When Ta2Nb4AsP5 (No. 8) (+1% strain along the [001] axis, no transverse cell relaxation) is calculated with PBE, the mean distance to the closest neighbouring atom is 2.553 angstrom, the shortest P nearest-neighbour distance is 2.538 angstrom and the maximum distance from P to its first-shell neighbors is 2.581 angstrom.

We ran PBEsol on ZrHf3Si8 (Cm) (on the lattice of ZrTi3Si8) and found that its mean distance to the closest neighbouring atom is 2.501 angstrom and its average nearest-neighbor distance at the 10-coordinate Hf site is 2.681 angstrom.